Computed values

DFT-PBEsol gives C15 YIr2 (-1.5% biaxial strain in (001), no Poisson relaxation) a lowest zone-centre optic mode frequency (negative when imaginary) of 52.69 cm⁻¹.
GW (G0W0@PBE) gives cubic Cs2NaYF6 in Fm-3m a calculated minimum direct band gap of 10.93 eV.